reaction Al(C2H5)2(Cp)* → Al(C2H5)(Cp)* + C2H5* on Al/Cu-terminated θ-CuAl2(101) by rev-vdW-DF2 -> d$_{TS}$(Al-C), breaking bond 2.18 Å, imaginary frequency of the transition state (magnitude, rigid slab) 88 cm^-1, net atomic Bader charges summed over the adsorbate in the transition state -0.26 e, zero-point energy contribution to the forward activation barrier 0.00 eV
a-HfO$_{2}$-coated a-In$_{3}$GaZn$_{2}$O$_{8}$, O atom (bonded to 3 Hf at 2.00 to 2.21 Å; 0.3 Å from the defect's centre; 4.3 Å into the amorphous HfO2 from the interface) at an O vacancy (charge +2; 4.4 Å into the amorphous HfO2 from the interface) in a stack by HSE06 ΔSCF (remark: atoms' shifts narrowly missed their lab check; one small model of the interface; includes a wider rearrangement of the stack; atoms move off their sites; the defect has rebonded away from its first site) -> O 1s XPS peak shift toward higher binding energy from the average position inside the amorphous HfO$_{2}$ before the defect is introduced 0.53 eV
amorphous In-Zn-O with In:Zn = 1:1, O atom (bonded to 3 In and 1 Zn; to 2 In and 1 Zn without the defect; 3.22 Å from the defect) at interstitial H (charge -1; as H on metal; nearest metals Zn at 1.7 Å, Zn at 1.8 Å, Zn at 2.8 Å, Zn at 3.1 Å and In at 3.5 Å) by r2SCAN meta-GGA (remark: not checked against measurements; a learned potential made the glass; usually not the lowest form at this charge; without the cell's charged background, about 0.2 eV higher per unit of positive charge; with the core hole its sign may differ) -> initial-state O 1s core-level binding energy shift relative to the O average in the defect-free film 0.26 eV, defect-induced initial-state shift in the O 1s binding energy of the same atom 0.19 eV
ferroelectric SrBi$_{2}$Ta$_{2}$O$_{9}$, Ta-site Mo, in the growth that favours it most, with chemical potentials relative to the elements of -2.77 eV for Mo and -5.82 eV for Ta by r2SCAN with HSE06 band edges (remark: not checked against measurements) -> formation energy at the VBM for charge state +1 -1.94 eV, formation energy at the VBM for charge state 0 0.72 eV, formation energy at the VBM for charge state -1 4.23 eV, defect formation energy E^f for a mid-gap Fermi level -0.06 eV
H on 1L 1T-HfSe$_{2}$ (one adsorbed atom) by r2SCAN+rVV10 (remark: may depend on the cell and k-mesh) -> adatom–Se bond length (shortest) at the lowest-barrier diffusion transition state 1.88 Å, adatom height at the transition state of the easiest hop, relative to the clean surface's outermost atom 0.07 Å, q$_{Bader}$ at the saddle point of the easiest hop -0.06 e, unsigned Hirshfeld spin moment of the adatom in the transition state for the easiest hop 0.00 μ_B
interstitial H atom in the vicinity of the a-ZrO$_{2}$/a-Al$_{2}$O$_{3}$ interface, 0.3 Å into the amorphous Al2O3 from interface 2, bonded to 1 O at charge +1, bonded to 2 Zr at charge -1 by r2SCAN meta-GGA (remark: one site in one model; one charge is only metastable; the H stays a proton, with its electrons on the stack's own atoms; its depth differs with its charge; the same calculation in HSE06 missed its lab check) -> +1/0 trap level above the valence band edge of amorphous ZrO$_{2}$ 4.51 eV
theta-Al2O3 (C2/m), Ga on Al's site next to Mg on Al's site, charge 0, spin 1/2, on the Al site with 4 O at a mean 1.77 Å and the Al site with 6 O at a mean 1.93 Å, about C1 symmetry, nucleus: Al with 4 O at 1.73 to 1.82 Å, 1.82 Å from the atom with the most spin by HSE06 hybrid DFT (remark: HSE06, which gave the structure, may spread the hole too far; the isotropic part lacks core polarization) -> ²⁷Al principal hyperfine constant A$_{ii}$ (smallest in magnitude) -19.8 MHz, intermediate-magnitude principal component of A(²⁷Al) -23.5 MHz, largest-magnitude principal value of the ²⁷Al hyperfine tensor -23.6 MHz
a-InGaZnO$_{4}$ (low density, 4.75 g/cc), O atom (neighbours Zn at 2.04 Å (which has 4 O), In at 2.11 Å (5 O), In at 2.15 Å (6 O), In at 2.20 Å (5 O)), defect-free, quenched sample 5, 1 eV broadening, energy scale calibrated to ZnO's measured peak by LAK with a full core hole on r2SCAN geometries (remark: such values missed their lab check; a learned potential made the glass) -> O K-edge onset energy (σ = 0.25 Mb) 531.65 eV, E$_{centroid}$ (O K-edge XAS, 528–548 eV) 538.48 eV, O K-edge XANES peak energy (peak 1 of 4) 534.3 eV, energy of the 2nd of 4 peaks in the O K-edge XANES 536.7 eV, O K-edge XAS peak energy E$_{peak}$ (3rd of 4) 539.7 eV, energy of the 4th of 4 peaks in the oxygen K-edge X-ray absorption spectrum 547.0 eV